Simulation summary

Task: estimate the GGA-PBEsol result for TaWNb2Co6Al6 (space group I4mm).
Answer: volume 14 Å³/atom

Task: estimate the GGA-PBEsol result for CoPt2Ni4 (space group P-1).
Answer: calculated band gap 0.0 eV